First-principles data

We ran PBE on a neutral O vacancy (site 8 of 8) in MgZnO2 in P3m1 (48-atom cell, from the pure elements) and found that its formation energy is 3.7 eV. We ran SevenNet-l3i5 (machine-learned potential) on a neutral selenium self-interstitial in Ba3 S1 Se2 in P-6m2, hexagonal (36-atom cell, from the pure elements) and found that its formation energy is 0.2 eV. When a neutral Bi vacancy (next to 2 Se and 4 Te) in BiSbSeTe2 in P1 (30-atom cell, from the pure elements) is calculated with LDA (remark: doubtful), the formation energy is 2.1 eV. When the neutral oxygen vacancy (site 1 of 4) in Ge1 O8 Si1 Sn2 in C2, monoclinic (24-atom cell, from the pure elements) is calculated with PBE, the formation energy is 3.2 eV. We ran LDA on a neutral indium antisite on the phosphorus site in In2 P1 Sb1 in P-4m2, tetragonal (32-atom cell, from the pure elements) and found that its formation energy is 1.6 eV. We ran MACE-MPA-0+D3(BJ) (machine-learned potential) on a neutral hafnium self-interstitial in Hf2 S3 Se1 in P3m1, trigonal (24-atom cell, from the pure elements) and found that its formation energy is -1.9 eV. When neutral hydrogen at an interstitial site in Cr3Si-type Mo3Al (32-atom cell, Mo-rich) is calculated with WC (remark: doubtful: it includes the strain energy of another functional's geometry), the formation energy is 0.1 eV. We ran PBEsol on a neutral Al-on-P antisite in wurtzite AlP in P63mc (36-atom cell, P-rich) (remark: doubtful) and found that its formation energy is 5.4 eV.